Simulation summary

Formula & Symmetry & System & Functional & Remark & E$_{surf}$ [J m⁻²] \\
\hline
YSc2N & R-3m & (11-20) surface, 6.5 Å film & r2SCAN+D3(BJ)+SOC & doubtful: it includes the strain energy of another functional's geometry & 1.48 \\
Cr2B & I4/mcm & (100) surface, 7.6 Å film & r2SCAN meta-GGA & doubtful & 3.65 \\
PtAu2 & P-3m1 & (10-10) surface, 12.2 Å film & GGA-PBEsol & - & 1.41 \\
CrCuBaAs2 & I-4m2 & (100) facet, 4.1 Å film & GGA-PBEsol & - & 0.84 \\
orthorhombic Bi$_2$OSF$_2$ (110) surface & Pmc2$_1$ & 6.9 Å film & r2SCAN meta-GGA & - & 0.32 \\
trigonal TaMo$_5$ (11$\bar{2}$0) surface & P$\bar{3}$m1 & 4.5 Å film & EAM (force field) & - & 2.18 \\
MgPt2Si2 & C2/m & (010) surface, 10.3 Å film & r2SCAN meta-GGA & - & 2.07 \\
InSn & Pmmn & (001) surface, 6.7 Å film & r2SCAN meta-GGA & - & 0.21 \\
monoclinic W$_6$Mo (110) surface & C2/m & 8.7 Å film & LDA+SOC & doubtful: it includes the strain energy of another functional's geometry & 3.88 \\
tetragonal Nb$_2$Ru$_3$Al (101) surface & P4/mmm & 11.7 Å film & optB86b-vdW & doubtful: it includes the strain energy of another functional's geometry & 3.04 \\
monoclinic NiAuSn$_3$ (001) surface & P2$_1$/c & 8.4 Å film & N12 & doubtful: it includes the strain energy of another functional's geometry & 0.57 \\
rhombohedral MgSc$_4$PdCu$_2$ (11$\bar{2}$0) surface & R$\bar{3}$m & 9.3 Å film & HSE06 hybrid DFT & doubtful: it includes the strain energy of another functional's geometry & 1.22 \\
Ba2SiO2S2 & P21/m & (010) surface, 15.1 Å film & r2SCAN meta-GGA & - & 0.52 \\
tetragonal CaSc$_4$Pd$_5$ (110) surface & P4/mmm & 4.7 Å film & r2SCAN+D3(BJ)-ATM & - & 1.32 \\
orthorhombic V$_3$Al (010) surface & Cmmm & 4.2 Å film & HSE06 hybrid DFT & doubtful: it includes the strain energy of another functional's geometry & 2.09 \\
tetragonal Hf$_3$ZrPd$_2$ (110) surface & P4mm & 9.3 Å film & SCAN+rVV10 & doubtful: it includes the strain energy of another functional's geometry & 2.06 \\
orthorhombic Y$_2$Cu$_2$Ga (110) surface & Cmmm & 11.6 Å film & SevenNet-l3i5 (machine-learned potential) & - & 0.99 \\
OsK2RbO4 & I-4m2 & (100) facet, 15.8 Å film & rMS-RPBEl & doubtful: it includes the strain energy of another functional's geometry & 0.38 \\
orthorhombic Pd$_3$InSn$_2$ (100) surface & Cmcm & 12.2 Å film & r2SCAN+SOC & doubtful: it includes the strain energy of another functional's geometry & 1.08 \\
orthorhombic Mg$_5$Rh$_6$Sn (010) surface & Cmmm & 13.1 Å film & HISS & doubtful: it includes the strain energy of another functional's geometry & 1.79 \\
CaNi4Ge6 & I-42m & (001) surface, 8.7 Å film & SevenNet-l3i5 (machine-learned potential) & - & 0.46 \\
orthorhombic Fe$_3$Al$_2$ (100) surface & Fdd2 & 4.3 Å film & HSE06 hybrid DFT & doubtful: it includes the strain energy of another functional's geometry & 1.56 \\
BaHg2 & Imma & (110) surface, 6.5 Å film & WC & - & 1.14 \\
tetragonal GdMn$_2$Si$_2$ (100) surface & I4/mmm & 7.7 Å film & HSE06 hybrid DFT & doubtful: it includes the strain energy of another functional's geometry & 1.66 \\